Computed values

Q: What does r2SCAN+rVV10 give for Sc-doped polar orthorhombic HfO$_{2}$ (Pca2₁) with Sc on 6.25% of cation sites and charge-compensating vacancies on 1.56% of O sites (coherent with the (111) plane of the polar phase at 0% biaxial strain, in its own most stable orientation, one SQS supercell (Hf$_{30}$Sc$_{2}$O$_{63}$))?
A: The average effective coordination number of Sc is 6.2, the mean bond length of scandium atoms is 2.135 Å, the average effective coordination number of Hf is 6.7, the mean bond length of hafnium atoms is 2.128 Å, the average effective coordination number of O is 3.4 and the mean bond length of oxygen atoms is 2.128 Å.